Computed values

## tetragonal TiZrN$_2$ [P4/mmm, No. 123]
PET-OMat-S (machine-learned potential) results
formation energy: -1.73 eV/atom

## hexagonal In$_2$CaP$_2$ [P6$_3$/mmc, No. 194], (11$\bar{2}$0) surface, d$_{slab}$ = 6.0 Å
r2SCAN+D4 results
remark: doubtful: it includes the strain energy of another functional's geometry
surface energy: 1.05 J/m2

## CsCl-type AlSc, (110) surface, d$_{slab}$ = 7.1 Å
DFT (PBEsol) results
calculated band gap: 0.00 eV

## tetragonal AgLiO [P$\bar{4}$2m, No. 111], Zn-on-Li substitution, substitution level 1/8
optB86b-vdW results
calculated widest gap near the Fermi level: 0.458 eV
calculated gap between filled and empty levels: 0.000 eV